Calculated properties

Crystal; Space group; Functional; Shear modulus G [GPa]; E [GPa]
Sn4Nd2La3; P2_1/c, no. 14; r2SCAN+rVV10; 27; 70
Pd8Y; I4/mmm, no. 139; DFT (r2SCAN); 48; 130